| crystal | space group | theory | remark | excess enthalpy over a mechanical mixture of R3m CsNaTlBi and R3m CsNaTlSb [meV atom⁻¹] |
|---|---|---|---|---|
| Cs₂Na₂Tl₂BiSb | No. 6 | PBEsol+D3(BJ) | doubtful: it includes the strain energy of another functional's geometry | 0.939 |